DFT results

At the harmonic transition-state theory on optB88-vdW//rev-vdW-DF2 level, the reaction Ni(acac)* + H* → Ni* + Hacac* on Al-terminated NiAl(100) (Hacac: acetylacetone (enol), acac: acetylacetonate) (remark: the same calculation in rev-vdW-DF2 missed its lab check on barriers; the saddle is only one stage's, and another may be higher; DFT didn't follow the whole path; an earlier saddle may be higher) shows a log10(kf/s⁻¹) at 200 °C, per site at unit coverages of -7.3, a log10(kf/s⁻¹) at 300 °C, per site at unit coverages of -3.8, a log10(kf/s⁻¹) at 400 °C, per site at unit coverages of -1.4 and a log₁₀(k_−1/s⁻¹), reverse step, per site with θ = 1 for each reacting adsorbate, T = 300 °C of 2.1.
According to harmonic transition-state theory on RPBE//rev-vdW-DF2, the reaction TaI5* → TaI4* + I* on Al-terminated Al3Ta(110) precovered with 7.2 CH3 per nm² (supercell area of 1.4 nm²) (remark: the layer has a lower arrangement that the search missed; the layer rearranges into a higher form than its reference, and a lower one may exist; only an estimate, as no saddle converged; may be too fast, as any rise to the separated fragments isn't counted; the reactant is unbound in this method, so this means little) has a log10(k1/s⁻¹), forward step, T = 200 °C of 7.1, a log10(k1/s⁻¹), forward step, T = 300 °C of 8.1 and a log10(k1/s⁻¹), forward step, T = 400 °C of 8.8.
At the harmonic transition-state theory on RPBE//rev-vdW-DF2 level, the dissociation of adsorbed AlH(CH3)2 into adsorbed AlH(CH3) and CH3 on Al-terminated Al3Ti(110) with 6.4 preadsorbed I atoms per nm² (supercell area of 1.4 nm²) (remark: the surface itself rearranges; the layer rearranges into a lower form than its reference; an adsorbed state may be short-lived; the layer has a lower arrangement that the search missed; counts from the reactant's rearranged layer) shows a log10(k1/s⁻¹), forward step, T = 200 °C of 4.0, a log10(k1/s⁻¹), forward step, T = 300 °C of 5.4 and a log10(k1/s⁻¹), forward step, T = 400 °C of 6.4.
At the harmonic transition-state theory on RPBE//rev-vdW-DF2 level, the reaction Ru(Me-amd)2(CO)2* → Ru(CH3NC(CH3)NCH2)(Me-amd)(CO)2* + H* on Ru(0001) precovered with 5.7 CO per nm² (1.59 nm² cell, Me-amd: N,N'-dimethylacetamidinate) (remark: may be too fast, as any rise to the separated fragments isn't counted; the reactant is unbound in this method, so this means little) shows a log10(k1/s⁻¹), forward step, T = 200 °C of 7.6, a log10(k1/s⁻¹), forward step, T = 300 °C of 8.6 and a log10(k1/s⁻¹), forward step, T = 400 °C of 9.3.
At the harmonic transition-state theory on optB88-vdW//rev-vdW-DF2 level, the reaction cyclo[CH2CH2CHCHCH]* → CpH* + H* on Mo/Si-terminated tetragonal MoSi2(110) (remark: the same calculation in rev-vdW-DF2 missed its lab check on barriers) shows a log10(k1/s⁻¹), forward step, T = 200 °C of 8.4, a log10(k1/s⁻¹), forward step, T = 300 °C of 9.1, a log10(k1/s⁻¹), forward step, T = 400 °C of 9.6 and a log₁₀(k_−1/s⁻¹), reverse step, per site with θ = 1 for each reacting adsorbate, T = 300 °C of 7.4.
According to harmonic transition-state theory on optB88-vdW//rev-vdW-DF2, the reaction AlH(CH3)2* → AlH(CH3)* + CH3* on Al-terminated RuAl(100) precovered with 2.5 Me-amd per nm² (1.61 nm² cell, Me-amd: N,N'-dimethylacetamidinate) (remark: the same calculation in rev-vdW-DF2 missed its lab check on clean surfaces' barriers) has a log10(k1/s⁻¹), forward step, T = 200 °C of 3.6, a log10(k1/s⁻¹), forward step, T = 300 °C of 5.3, a log10(k1/s⁻¹), forward step, T = 400 °C of 6.5, a log₁₀(k_−1/s⁻¹), reverse step, per site with θ = 1 for each reacting adsorbate, T = 300 °C of 6.2 and a log10 γ (reaction probability per gas-phase collision with the surface, no blocking by the layer, 300 °C) of 0.0.
According to harmonic transition-state theory on r²SCAN+rVV10//rev-vdW-DF2, the reaction Ni(PF3)* → Ni* + PF3* on Ni/Si-terminated NiSi(010) (axes b < a < c) (remark: the same calculation in rev-vdW-DF2 missed its lab check on barriers; the surface itself rearranges; no saddle, as the path falls straight to the products) has a log10(k1/s⁻¹), forward step, T = 200 °C of 6.7, a log10(k1/s⁻¹), forward step, T = 300 °C of 7.7, a log10(k1/s⁻¹), forward step, T = 400 °C of 8.3 and a log₁₀(k_−1/s⁻¹), reverse step, per site with θ = 1 for each reacting adsorbate, T = 300 °C of 12.2.
According to harmonic transition-state theory on rev-vdW-DF2, C2H5* → CH3CH* + H* on θ-CuAl2(101) (Al/Cu-terminated) (remark: this method missed its lab check on barriers) has a log10(k1/s⁻¹), forward step, T = 200 °C of 0.5, a log10(k1/s⁻¹), forward step, T = 300 °C of 2.6, a log10(k1/s⁻¹), forward step, T = 400 °C of 4.1 and a log₁₀(k_−1/s⁻¹), reverse step, per site with θ = 1 for each reacting adsorbate, T = 300 °C of 6.9.
At the harmonic transition-state theory on rev-vdW-DF2 level, the surface reaction EtCpH(ads) → EtCp(ads) + H(ads) on Rh(100) (EtCpH: 1-ethylcyclopentadiene) (remark: this method missed its lab check on barriers) shows a log10(k1/s⁻¹), forward step, T = 200 °C of 12.8, a log10(k1/s⁻¹), forward step, T = 300 °C of 12.9, a log10(k1/s⁻¹), forward step, T = 400 °C of 12.9, a log₁₀(k_−1/s⁻¹), reverse step, per site with θ = 1 for each reacting adsorbate, T = 300 °C of 4.4 and a log10 of the reactive sticking probability at 300 °C of 0.0.
At the harmonic transition-state theory on RPBE//rev-vdW-DF2 level, the dissociation of adsorbed HCOOH into adsorbed COOH and H on Cl-precovered Ir(111) (7.8 Cl atoms per nm²) (supercell area of 1.03 nm²) (remark: the layer rearranges into a higher form than its reference, and a lower one may exist; the search may have missed a lower arrangement of the layer) shows a log10(k1/s⁻¹), forward step, T = 200 °C of -3.9, a log10(k1/s⁻¹), forward step, T = 300 °C of -1.5, a log10(k1/s⁻¹), forward step, T = 400 °C of 0.3, a log₁₀(k_−1/s⁻¹), reverse step, per site with θ = 1 for each reacting adsorbate, T = 300 °C of 5.5 and a log10 γ (reaction probability per gas-phase collision with the surface, no blocking by the layer, 300 °C) of -17.8.
According to harmonic transition-state theory on RPBE//rev-vdW-DF2, the splitting of adsorbed SiClN(C(CH3)(NCH3))(CH3) into surface-bound SiCl and N,N'-dimethylacetamidinate fragments on the CoSi2(110) face terminated by both cobalt and silicon (Me-amd: N,N'-dimethylacetamidinate) has a log10(k1/s⁻¹), forward step, T = 200 °C of 10.3, a log10(k1/s⁻¹), forward step, T = 300 °C of 10.8, a log10(k1/s⁻¹), forward step, T = 400 °C of 11.2 and a log₁₀(k_−1/s⁻¹), reverse step, per site with θ = 1 for each reacting adsorbate, T = 300 °C of 1.6.
At the harmonic transition-state theory on rev-vdW-DF2 level, the reaction CoCp(CO)2* → Co(cyclo[CCHCHCHCH])(CO)2* + H* on Co/Si-terminated CoSi(100) precovered with 6.4 Cl per nm² (supercell area of 1.56 nm²) (remark: this method missed its lab check on clean surfaces' barriers; the surface itself rearranges; the layer rearranges into a higher form than its reference, and a lower one may exist; may be too fast, as any rise to the separated fragments isn't counted) shows a log10(k1/s⁻¹), forward step, T = 200 °C of 5.9, a log10(k1/s⁻¹), forward step, T = 300 °C of 7.1 and a log10(k1/s⁻¹), forward step, T = 400 °C of 8.0.
According to harmonic transition-state theory on rev-vdW-DF2, NbBr5* scission to NbBr4* + Br* on Si-terminated NbSi2 (10-12) precovered by 6.5 Br nm⁻² (supercell area of 1.53 nm²) (remark: this method missed its lab check on clean surfaces' barriers; the surface itself rearranges; the barrier may be far too high, as the top wasn't joined to the reactant; no saddle, as the path falls straight to the products; may be too fast, as any rise to the separated fragments isn't counted) has a log10(k1/s⁻¹), forward step, T = 200 °C of 7.4, a log10(k1/s⁻¹), forward step, T = 300 °C of 8.4 and a log10(k1/s⁻¹), forward step, T = 400 °C of 9.0.
At the harmonic transition-state theory on rev-vdW-DF2 level, the dissociation of adsorbed Hf(NH)F2 into adsorbed HfNF2 and H on the Hf/N-terminated HfN(100) surface (remark: this method missed its lab check on barriers; the barrier may be too low, as DFT didn't follow the whole path) shows a log10(k1/s⁻¹), forward step, T = 200 °C of 2.0, a log10(k1/s⁻¹), forward step, T = 300 °C of 3.7, a log10(k1/s⁻¹), forward step, T = 400 °C of 5.0 and a log₁₀(k_−1/s⁻¹), reverse step, per site with θ = 1 for each reacting adsorbate, T = 300 °C of 5.1.
At the harmonic transition-state theory on r²SCAN+rVV10//rev-vdW-DF2 level, the dissociation of adsorbed (CH3)3CNH2 into adsorbed (CH3)3CNH and H on F-precovered Mo(110) (10.7 F atoms per nm²) (supercell area of 1.12 nm²) (remark: the same calculation in rev-vdW-DF2 missed its lab check on clean surfaces' barriers; the layer rearranges into a higher form than its reference, and a lower one may exist; the layer has a lower arrangement that the search missed; may be too fast, as any rise to the separated fragments isn't counted) shows a log10(k1/s⁻¹), forward step, T = 200 °C of 3.4, a log10(k1/s⁻¹), forward step, T = 300 °C of 5.0 and a log10(k1/s⁻¹), forward step, T = 400 °C of 6.2.
According to harmonic transition-state theory on r²SCAN+rVV10//rev-vdW-DF2, the reaction NiCl2* + Si* → NiCl* + SiCl* on Ni(111) (remark: the same calculation in rev-vdW-DF2 missed its lab check on barriers; the saddle is only one stage's, and another may be higher; a lower minimum lies just before the saddle; DFT didn't follow the whole path) has a log10(kf/s⁻¹) at 200 °C, per site at unit coverages of 10.4, a log10(kf/s⁻¹) at 300 °C, per site at unit coverages of 10.8 and a log10(kf/s⁻¹) at 400 °C, per site at unit coverages of 11.1.